DFT results

rhombohedral CdMg₃O₆Sn (#160) by PET-OMat-S (machine-learned potential) => incompressibility 102 GPa
Ti6NbAl5 (P2/m) by r²SCAN => smallest first-neighbour distance of niobium 2.790 Å, maximum first-shell Nb–neighbour separation r_max 2.969 Å
Zr5O8 (R-3m) by PBEsol => average volume per atom 13.1 Å³/atom
cubic CaSe₃Si (#221) by r²SCAN+D3(BJ)-ATM => average volume per atom 23.1 Å³/atom
PdCu2Li2 (R-3m) by r²SCAN => mean density of states in a window of roughly ±0.2 eV centred on E_F 0.246 states/eV per atom
La6UO12 (R-3), +1.5% biaxial strain in the (0001) plane, other dimensions held by PBEsol => lowest optical phonon frequency at Γ (imaginary shown as negative) 83.34 1/cm, mean electronic dielectric constant ε_∞ 4.654, polarization-averaged long-wavelength refractive index 2.157, n_e − n_o -0.054
monoclinic ordered Mg₂Sn₀.₂₅Si₀.₇₅O₄ (#6) by HSE06+BSE => binding energy of the lowest Q = 0 exciton 1.103 eV, energy of the lowest optically active exciton 4.400 eV, strong-absorption onset (α = 10 μm⁻¹) 4.350 eV, reflectance at 589 nm 8.058 %, refractive index at 589 nm 1.793
Pu2SOBr2 (P-4m2) by PBEsol => heat of formation -1.65 eV/atom